Simulation summary

## gaseous ZnHBr, name: bromohydridozinc
binary-encounter-Bethe (BEB) theory on Hartree-Fock orbitals with an ωB97M-V threshold results
remark: not checked against measurements
maximum total ionisation cross section by electron impact: 7.46 Å²
peak position of the electron-impact ionization cross section: 65 eV